Computed values

alpha-quartz SiO2 (space group P3221), Cu on Si's site, charge -1, spin 1, about C2 symmetry, nucleus: O with 1 Si at 1.59 Å and 1 Cu at 1.82 Å, 1.82 Å from the atom with the most spin, mean of 2 alike by HSE06 => isotropic ¹⁷O hyperfine constant A_iso -32.8 MHz, ¹⁷O axial hyperfine parameter b with A∥ = a + 2b -17.5 MHz, nuclear quadrupole coupling constant of ¹⁷O -5.90 MHz, η_EFG 0.57, N↑ − N↓ in the atom's Voronoi cell 0.238 electrons, site-projected net spin of s character (PAW sphere) 0.009 electrons
monoclinic HfO₂, manganese atom occupying a hafnium lattice site, charge +2, spin 5/2, about C1 symmetry, nucleus: O with 1 Mn at 1.83 Å and 2 Hf at 2.12 to 2.17 Å, 1.83 Å from the atom with the most spin by PBEsol on HSE06 geometries => isotropic ¹⁷O hyperfine constant A_iso -1.31 MHz, ¹⁷O axial hyperfine parameter b with A∥ = a + 2b -4.49 MHz, nuclear quadrupole coupling constant of ¹⁷O -3.06 MHz, N↑ − N↓ in the atom's Voronoi cell 0.176 electrons